Computed values

| formula | symmetry | case | theory | remark | result |
|---|---|---|---|---|---|
| tetragonal Hf₅Fe₄Cu (101) | P4/mmm | thickness t = 6.1 Å | r2SCAN meta-GGA | - | electronic DOS in a window of about ±0.2 eV centered on the Fermi energy 0.671 states/eV per atom |
| monoclinic Ga₂Ti₂O₇ (010) | P2₁/c | thickness t = 4.9 Å | r2SCAN+D3(BJ)-ATM | - | E_vac − E_VBM 7.29 eV |
| LaPdGaAl2 | Imm2 | (010) surface, 8.7 Å film | BEEF-vdW | doubtful: it includes the strain energy of another functional's geometry | γ_surf 1.18 J m⁻² |
| monoclinic Rh₅PtAl₆ | C2/m | Sn-for-Al substitution (next to 6 Al, 1 Pt and 7 Rh), 1 of 18 replaced | r2SCAN meta-GGA | - | electronic DOS in a window of about ±0.4 eV centered on the Fermi energy 0.296 states/eV per atom |
| orthorhombic UMoC₂ (001) | Pnma | thickness t = 11.0 Å | r2SCAN+SOC | doubtful: it includes the strain energy of another functional's geometry | γ_surf 3.09 J m⁻² |
| tetragonal LiAlSe₂ (110) | I4̄2d | thickness t = 8.3 Å | r2SCAN meta-GGA | - | γ_surf 0.54 J m⁻² |
| cubic MgYCu₂ (110) | Fm3̄m | thickness t = 11.6 Å | GGA-PBEsol | - | γ_surf 1.20 J m⁻² |
| Hf6MoAl | I4/mmm | (100) surface, 11.3 Å film | N12 | - | work function Φ 3.83 eV |
| triclinic Mg₂Zn₅CdSe₈ | P1 | near configuration | r2SCAN0 | doubtful: it includes the strain energy of another functional's geometry | energy change ΔE on forming the pair from isolated defects -0.053 eV |
| FeRh4 | I4/mmm | - | GGA-PBEsol | not the ground state | electronic DOS in a window of about ±0.2 eV centered on the Fermi energy 1.321 states/eV per atom; spin polarization ratio near the Fermi energy 3.90 %; highest spin moment of any atom 2.450 μ_B |
| tetragonal Y₂O₂BrI | P4mm | sheet, thickness 1 layer | r2SCAN+D3(BJ) | - | E_vac − E_VBM 6.50 eV |
| monoclinic PbGe₂Br₆ | C2/m | sheet, thickness 1 layer | mBEEF | doubtful: it includes the strain energy of another functional's geometry | E_form -0.74 eV/atom |
| rhombohedral HfTa₂Nb₂ | R3̄m | - | PET-MAD-S 1.6 (machine-learned potential) | - | incompressibility 125 GPa |
| Y2VIrRh2 | C2/m | - | r2SCAN meta-GGA | - | electronic DOS in a window of about ±0.4 eV centered on the Fermi energy 0.562 states/eV per atom; ΔE_mix vs. R3̄m Y₂VIr₃ and R3̄m Y₂VRh₃ -5.301 meV atom⁻¹ |
| cubic MnRhCoGa (110) | F4̄3m | thickness t = 4.1 Å | HSE06 hybrid DFT | doubtful | work function Φ 4.57 eV |
| trigonal InGaTe (112̄0) | P3m1 | thickness t = 8.3 Å | DFT-LDA | - | electronic DOS in a window of about ±0.2 eV centered on the Fermi energy 0.225 states/eV per atom |
| SrBe2PAs | I4mm | - | HSE06 hybrid DFT | - | computed bandgap 1.29 eV |
| tetragonal Mg₄AgIn₅ | P4/mmm | - | GGA-PBEsol | - | electronic DOS in a window of about ±0.2 eV centered on the Fermi energy 0.342 states/eV per atom; shear modulus (VRH average) 13.71 GPa; isotropic Young's modulus in the Voigt–Reuss–Hill (VRH) scheme 37.62 GPa; elastic constant C11 76.87 GPa; elastic constant C12 27.92 GPa; elastic constant C13 37.77 GPa |
| orthorhombic NiSi (100) | Pmmn | thickness t = 7.4 Å | DFT-LDA | - | electronic DOS in a window of about ±0.2 eV centered on the Fermi energy 0.484 states/eV per atom |
| tetragonal FeCo₂Ni (110) | P4mm | thickness t = 5.2 Å | HSE06 hybrid DFT | - | work function Φ 4.43 eV |
| tetragonal MgGa₃ | I4/mmm | neutral Mg-site vacancy, cell size N_atoms = 36 | HSE06 hybrid DFT | - | electronic DOS in a window of about ±0.4 eV centered on the Fermi energy 0.343 states/eV per atom |
| Hf2ZrNbN4 | I-4m2 | (100) surface, 6.7 Å film | HSE06 hybrid DFT | - | electronic DOS in a window of about ±0.2 eV centered on the Fermi energy 0.297 states/eV per atom |
| L12 PdCu₃ | - | Bi-for-Pd substitution, 1 of 8 replaced | SOGGA | - | ΔE_sub 1.17 eV |
| Cr8Rh | I4/mmm | (101) surface, 5.4 Å film | HISS | doubtful: it includes the strain energy of another functional's geometry | γ_surf 3.41 J m⁻² |